Computed values

Compound, Case, Theory, Remark, Result
"amorphous SiO₂ dried to 1.4 free OH per nm², with strained Si atoms exposed", "SnCl4 adsorbed, slab cell with a surface area of 1.45 nm²", r2SCAN+rVV10, one patch of a glass that a learned potential made; the slab has a lower form, "change in the surface-normal dipole moment per cell on adsorption, positive if its positive end is on the vacuum side -0.15 e Å; vibrational zero-point term in the adsorption energy 0.03 eV; harmonic adsorption entropy at 250 °C and 1 bar -172 J/(mol K)"
amorphous Al₂O₃ surface bearing 7.2 OH groups per nm², "SnCl4 adsorbed, slab cell with a surface area of 1.11 nm²", r2SCAN+rVV10, one patch of a glass that a learned potential made; the slab has a lower form, "change in the surface-normal dipole moment per cell on adsorption, positive if its positive end is on the vacuum side -0.64 e Å; vibrational zero-point term in the adsorption energy 0.05 eV; harmonic adsorption entropy at 250 °C and 1 bar -187 J/(mol K)"
amorphous HfO₂ surface bearing 6.7 OH groups per nm², "H2O adsorbed on a full inhibitor layer of benzenethiol (bound by PhSH + OH* → C6H5S* + H2O; 4.2 per nm²), slab cell with a surface area of 1.19 nm²", r2SCAN+rVV10, one patch of a glass that a learned potential made, "change in the surface-normal dipole moment per cell on adsorption, positive if its positive end is on the vacuum side 0.01 e Å; vibrational zero-point term in the adsorption energy 0.11 eV; harmonic adsorption entropy at 250 °C and 1 bar -153 J/(mol K)"
bare copper(111), "H2O adsorbed on a full inhibitor layer of ethanol (bound by EtOH → C2H5O* + ½ H2; 4.7 per nm²), slab cell with a surface area of 1.48 nm²", r2SCAN+rVV10, includes a rearrangement of the surface, "change in the surface-normal dipole moment per cell on adsorption, positive if its positive end is on the vacuum side -0.13 e Å; work function change upon adsorption 0.16 eV; vibrational zero-point term in the adsorption energy 0.10 eV; harmonic adsorption entropy at 250 °C and 1 bar -161 J/(mol K)"
amorphous Si3N4 with 4.3 NH2 and 4.3 NH per nm², "acetylacetone (enol) adsorbed, 1.16 nm² cell", r2SCAN+rVV10, one patch of a glass that a learned potential made; the slab has a lower form, "change in the surface-normal dipole moment per cell on adsorption, positive if its positive end is on the vacuum side 0.23 e Å; vibrational zero-point term in the adsorption energy 0.04 eV; harmonic adsorption entropy at 250 °C and 1 bar -177 J/(mol K)"
bare molybdenum(110), "(ethylcyclopentadienyl)(pyrrolyl)ruthenium adsorbed, slab cell with a surface area of 1.12 nm²", r2SCAN+rVV10, the adsorbed molecule has a nearly broken bond, "change in the surface-normal dipole moment per cell on adsorption, positive if its positive end is on the vacuum side 0.71 e Å; work function change upon adsorption -1.19 eV; vibrational zero-point term in the adsorption energy -0.22 eV; harmonic adsorption entropy at 250 °C and 1 bar -195 J/(mol K)"
O-terminated TiN(111) with 1 ML O on the sites of the next N layer and H on 1/3 of the O atoms, "tetrakis(dimethylamido)hafnium adsorbed, slab cell with a surface area of 0.93 nm²", r2SCAN+rVV10, "a lower, reacted state exists", "change in the surface-normal dipole moment per cell on adsorption, positive if its positive end is on the vacuum side 0.01 e Å; work function change upon adsorption -0.02 eV; vibrational zero-point term in the adsorption energy 0.02 eV; harmonic adsorption entropy at 250 °C and 1 bar -199 J/(mol K)"
"Si(100)-(2×1) with two H per dimer, one on each dimer atom", "Hf(NO3)4 adsorbed, slab cell with a surface area of 1.18 nm²", r2SCAN+rVV10, "a lower, reacted state exists", "change in the surface-normal dipole moment per cell on adsorption, positive if its positive end is on the vacuum side -0.50 e Å; vibrational zero-point term in the adsorption energy 0.04 eV"
bare ruthenium(0001), "1-hexyne adsorbed, slab cell with a surface area of 1.01 nm²", r2SCAN+rVV10, -, "change in the surface-normal dipole moment per cell on adsorption, positive if its positive end is on the vacuum side 0.53 e Å; work function change upon adsorption -0.96 eV; vibrational zero-point term in the adsorption energy -0.03 eV; harmonic adsorption entropy at 250 °C and 1 bar -208 J/(mol K)"